Within HSE06, PbMgCdO4 (space group Imma) is found to have a theoretical smallest direct band-gap energy Eg,dir of 2.03 eV, a theoretical band gap with SOC of 2.03 eV and a theoretical min. direct gap (incl. SOC) of 2.03 eV.
Within r2SCAN, Y5RhZn4 (space group P4/mmm, no. 123) is found to have a mean atomic volume of 22.1 Å³ per atom.